DFT results

formula, method, result
"ZnTe, doped with 10^20.7 cm⁻³ Na and 10^19.5 cm⁻³ S, grown at 1000 °C with anion share 1", VASP (PBEsol), log10 p (cm^-3) 19.98; acceptor ionization energy EA 0.0447 eV; log₁₀ of the concentration of compensating charges in cm⁻³ 19.15; μ − μ_sat 0.249 eV
"SnSe, doped with 10^20.4 cm⁻³ Na, grown at 700 °C with anion share 1", HSE (33% exact exchange) defect energies in mass action, log10 p (cm^-3) 20.39; log₁₀ of the concentration of compensating charges in cm⁻³ 18.4; solid solubility as log10(atoms/cm³) 20.11; μ − μ_sat 0.135 eV
4H-SiC with aluminum doping of 10^20.68 cm⁻³ for a growth temperature of 2200 °C and an anion share of 1, our DFT code (r²SCAN), log10 p (cm^-3) 20.68; log₁₀ of the concentration of compensating charges in cm⁻³ 17.24; μ − μ_sat 0.0285 eV
10^20.4 cm⁻³ Nb-doped WS2 from growth at 900 °C and anion share 0.85, VASP (PBEsol with hybrid band edges), log10 p (cm^-3) 19.84; solid solubility as log10(atoms/cm³) 20.41; μ − μ_sat -0.0394 eV